First-principles data

slab model of the monoclinic ZrO2 (001) surface (P21/c, free-standing, 6 cation layers), dopants in the second cation layer: 1 Ba for Zr and 1 O vacancy in a bare 2×1 cell of 54 Å² by r2SCAN on r2SCAN+rVV10 geometries (remark: the same calculation in r2SCAN+rVV10 missed its lab check; includes a lasting rearrangement of the host; the doped film is only metastable with the dopants in the middle) -> segregation energy from the film's middle (negative if favorable) -0.846 eV per Ba